| Compound | Space group | System | Functional | Remark | Result |
|---|---|---|---|---|---|
| CuPd$_3$ | Pmmm, orthorhombic | - | DFT-HSE06 | - | electronic density of states near the Fermi level (within about 0.2 eV) 0.753 states/eV per atom; average Fermi velocity 3.985 10⁵ m/s |
| BiTe$_2$ | P$\bar{1}$, triclinic | - | PBEsol+D3(BJ) | - | electronic density of states near the Fermi level (within about 0.2 eV) 0.420 states/eV per atom |
| InRh$_2$Ti | P4/mmm, tetragonal | - | MS-PBEl | - | electronic density of states near the Fermi level (within about 0.2 eV) 0.608 states/eV per atom; average Fermi velocity 3.476 10⁵ m/s |
| HfPt | Pmma | - | DFT-r2SCAN | - | electronic density of states near the Fermi level (within about 0.2 eV) 0.626 states/eV per atom; average Fermi velocity 4.565 10⁵ m/s |
| AuBaGa$_2$Zn | Imm2, orthorhombic | on the lattice of BaMgAuGa2 | DFT-PBEsol | - | electronic density of states near the Fermi level (within about 0.2 eV) 0.493 states/eV per atom; orientationally averaged unscreened plasma frequency 4.667 eV; orientationally averaged ρλ figure of merit 15.22 10⁻¹⁶ Ω m² |
| WC-type TeZr | - | - | rev-vdW-DF2 | - | electronic density of states near the Fermi level (within about 0.2 eV) 0.154 states/eV per atom; average Fermi velocity 2.668 10⁵ m/s |
| CaCu$_2$PSi | I4mm, tetragonal | - | rSCAN | - | electronic density of states near the Fermi level (within about 0.2 eV) 0.194 states/eV per atom |
| Hf3Mg2 | R-3m | - | DFT-HSE06 | - | electronic density of states near the Fermi level (within about 0.2 eV) 0.802 states/eV per atom |
| CuIrPt$_4$ | I422, tetragonal | on the lattice of IrCuAl4 | DFT (LDA) | - | electronic density of states near the Fermi level (within about 0.2 eV) 1.175 states/eV per atom |
| AuBaP | I4$_1$md, tetragonal | on the lattice of BaAgP | DFT-r2SCAN | - | electronic density of states near the Fermi level (within about 0.2 eV) 0.039 states/eV per atom |
| Mo2W5 | R-3m | - | DFT (LDA) | - | electronic density of states near the Fermi level (within about 0.2 eV) 0.513 states/eV per atom |
| F$_6$VZn | P312, trigonal | - | DFT-r2SCAN | doubtful: the run may have ended in a false, metastable or unconverged electronic or spin state | electronic density of states near the Fermi level (within about 0.2 eV) 0.643 states/eV per atom |
| MgYPd4 | F-43m | - | DFT-HSE06 | - | electronic density of states near the Fermi level (within about 0.2 eV) 0.328 states/eV per atom; G$_H$ 46.79 GPa; Hill-averaged Young's modulus 124.7 GPa; C11 172.0 GPa; C12 99.56 GPa; C44 55.52 GPa |
| ScPdIn | Cmcm | - | DFT (LDA) | - | electronic density of states near the Fermi level (within about 0.2 eV) 0.495 states/eV per atom |
| Hf$_2$Sn | Cmmm, orthorhombic | -1% biaxial strain in the (100) plane | HSEsol | - | electronic density of states near the Fermi level (within about 0.2 eV) 0.443 states/eV per atom; strain energy E$_s$ 1.999 meV atom⁻¹; average in-plane normal stress (+ tensile, − compressive) -1.592 GPa |
| CHfV$_2$ | Cmmm, orthorhombic | on the lattice of HfTi2C | WC | - | electronic density of states near the Fermi level (within about 0.2 eV) 1.173 states/eV per atom; average Fermi velocity 1.862 10⁵ m/s; largest local magnetic moment (spin contribution) 0.004 μB |
| AlAuCuZr | F$\bar{4}$3m, cubic | on the lattice of ZrNiCuAl | DFT-PBEsol | - | electronic density of states near the Fermi level (within about 0.2 eV) 0.333 states/eV per atom; orientationally averaged unscreened plasma frequency 5.458 eV; orientationally averaged ρλ figure of merit 12.30 10⁻¹⁶ Ω m² |
| Ga$_2$Mg | P$\bar{6}$2m, hexagonal | - | rev-vdW-DF2 | - | electronic density of states near the Fermi level (within about 0.2 eV) 0.386 states/eV per atom |
| AuCa$_2$Zn$_3$ | R$\bar{3}$m, rhombohedral | - | DFT (LDA) | - | electronic density of states near the Fermi level (within about 0.2 eV) 0.541 states/eV per atom |
| Pd$_3$Zr | Pm$\bar{3}$m, cubic | on the lattice of TiPd3 | optPBE-vdW | - | electronic density of states near the Fermi level (within about 0.2 eV) 0.339 states/eV per atom; average Fermi velocity 2.901 10⁵ m/s |
| N$_2$TaW | Pmn2$_1$, orthorhombic | - | DFT-r2SCAN | - | electronic density of states near the Fermi level (within about 0.2 eV) 0.473 states/eV per atom |
| S$_4$Se$_2$SnTa$_2$ | C2/m, monoclinic | - | HISS | - | electronic density of states near the Fermi level (within about 0.2 eV) 0.111 states/eV per atom |
| epsilon-FeSi-type NiSi | - | -3% biaxial strain in the (001) plane | DFT (LDA) | - | electronic density of states near the Fermi level (within about 0.2 eV) 0.265 states/eV per atom; strain energy E$_s$ 7.561 meV atom⁻¹; average in-plane normal stress (+ tensile, − compressive) -3.757 GPa |
| B2 AlCo | Pm$\bar{3}$m, cubic | +2% biaxial strain in the (111) plane | DFT-PBEsol | - | electronic density of states near the Fermi level (within about 0.2 eV) 0.524 states/eV per atom; average Fermi velocity 2.946 10⁵ m/s; strain energy E$_s$ 12.11 meV atom⁻¹; average in-plane normal stress (+ tensile, − compressive) 8.283 GPa |